Simulation summary

[optB88-vdW] Sb2SSeI2 (Pmn21, no. 31): mean electron effective mass = 0.31 m_e
[RPBE] Pt2STe, sheet, two layers, parallel, S over Pt: density of states within about 0.2 eV of the Fermi level = 0.576 states/eV per atom
[PBE+D3(BJ)] Cd2PCl, two-dimensional crystal, parallel-stacked bilayer with Cd in the hollow position: lattice constant a = 4.300 Å, mean distance to the nearest neighbour = 2.546 Å, height between the outermost atoms = 11.04 Å, spacing of the two layers' centres = 7.232 Å
[DFT (PBEsol)] BaSrO4 (C2/m), 2 + 2 superlattice: mean electron effective mass = 1.10 m_e
[DFT (PBEsol)] Cu2InSb (Pmn21, no. 31): volume = 18.1 Å³/atom
[PET-OMAD-S (machine-learned potential)] Al3Ga3Sb2As4 (Pc), 2 + 2 superlattice: formation energy = -0.26 eV/atom
[r2SCAN meta-GGA] NiPd (P-6m2, no. 187), superlattice with 1/1 periodicity: theoretical band gap = 0.00 eV
[DFT (PBE)] ordered Al0.5Ga0.5Sb (P-4m2, no. 115) (remark: doubtful): mean electron effective mass = 0.03 m_e